Simulation summary

| Formula | Symmetry | System | expt. | Method | Result |
|---|---|---|---|---|---|
| C40 NbGe2 | - | (0001) surface, 6.8 Å thick layer | - | GGA-PBE | density of states within about 0.2 eV of the Fermi level 1.011 states/eV per atom |
| gamma-TiCu | P4/nmm | - | - | GGA-PBE | density of states within about 0.2 eV of the Fermi level 0.614 states/eV per atom; mean Fermi velocity 3.646 10⁵ m/s |
| Zr2Si | I4/mcm, #140 | - | - | DFT-LDA | density of states within about 0.2 eV of the Fermi level 0.503 states/eV per atom |
| Co2AsI | P-6m2, #187 | (11-20) surface, 10.8 Å thick layer | - | GGA-PBE | density of states within about 0.2 eV of the Fermi level 1.017 states/eV per atom |
| TiW4 | C2/m, #12 | - | - | GGA-PBE | density of states within about 0.2 eV of the Fermi level 0.617 states/eV per atom |
| NbPSe | Immm | (001) surface, 12.4 Å film | - | GGA-PBEsol | density of states within about 0.2 eV of the Fermi level 0.413 states/eV per atom |
| RuNi | - | (100)-oriented slab, parent-cubic {111} orientation, thickness of about 8 Å, with replacement of the outermost nickel by copper | - | revPBE | density of states within about 0.2 eV of the Fermi level 1.076 states/eV per atom |
| tetragonal LaC2 | I4/mmm | (110) surface, 11.0 Å film | - | GGA-PBEsol | density of states within about 0.2 eV of the Fermi level 0.353 states/eV per atom |
| B1 InP | - | (001) surface, 8.2 Å thick layer | - | GGA-PBE | density of states within about 0.2 eV of the Fermi level 0.606 states/eV per atom |
| Al | - | (001) surface, 10.1 Å thick layer | - | RPBE | density of states within about 0.2 eV of the Fermi level 0.484 states/eV per atom |
| Sr2TiNbO6 | I4/m, #87 | (100) surface, 5.6 Å thick layer | - | GGA-PBE | density of states within about 0.2 eV of the Fermi level 0.437 states/eV per atom |
| C54 TiSi2 | - | (100) surface, 4.8 Å thick layer | - | DFT-LDA | density of states within about 0.2 eV of the Fermi level 0.621 states/eV per atom |
| Co5Ge2Si3 | C2/m, #12 | - | - | GGA-PBEsol | density of states within about 0.2 eV of the Fermi level 0.562 states/eV per atom; spin polarisation near the Fermi level -1.73 %; largest spin moment on one atom 0.556 μB |
| PtNiCu2 | Pmm2, #25 | (110) surface, 8.5 Å thick layer | - | GGA-PBEsol | density of states within about 0.2 eV of the Fermi level 1.105 states/eV per atom |
| Ta2CuAl | Pmmm, #47 | (110) surface, 9.2 Å thick layer | - | GGA-PBEsol | density of states within about 0.2 eV of the Fermi level 0.795 states/eV per atom |
| WMo | - | (010)-oriented slab, parent-cubic {110} orientation, thickness of about 9 Å, with replacement of the outermost molybdenum by niobium | - | GGA-PBEsol | density of states within about 0.2 eV of the Fermi level 0.707 states/eV per atom |
| CsCl-type FeRh | - | - | ordered moment = 3.1 μB (ordered, for Fe, ferromagnetic phase, approximate) | DFT-LDA | density of states within about 0.2 eV of the Fermi level 1.227 states/eV per atom; mean Fermi velocity 2.868 10⁵ m/s; spin polarisation near the Fermi level -61.17 %; largest spin moment on one atom 3.042 μB |
| ReSTe | R3m | sheet, 3 layers | - | DFT-LDA | density of states within about 0.2 eV of the Fermi level 0.821 states/eV per atom |
| 1T-TaS2 | P-3m1 | sheet, 4 layers | - | r2SCAN meta-GGA | density of states within about 0.2 eV of the Fermi level 0.460 states/eV per atom |
| VOCl | Pmmn, #59 | ultrathin sheet, 2L | - | RPBE | density of states within about 0.2 eV of the Fermi level 0.761 states/eV per atom; spin polarisation near the Fermi level 100 %; largest spin moment on one atom 1.511 μB |
| PdNiGeSi | Pmn21, #31 | - | - | r2SCAN meta-GGA | density of states within about 0.2 eV of the Fermi level 0.292 states/eV per atom |
| B19 TiPt | Pmma | - | - | GGA-PBE | density of states within about 0.2 eV of the Fermi level 0.977 states/eV per atom; mean Fermi velocity 3.440 10⁵ m/s |
| NiAs-type SnCu | - | - | - | DFT-LDA | density of states within about 0.2 eV of the Fermi level 0.320 states/eV per atom; mean Fermi velocity 11.68 10⁵ m/s |
| NiCu5 | P4/mmm | (110) surface, 3.6 Å film | - | GGA-PBEsol | density of states within about 0.2 eV of the Fermi level 0.788 states/eV per atom |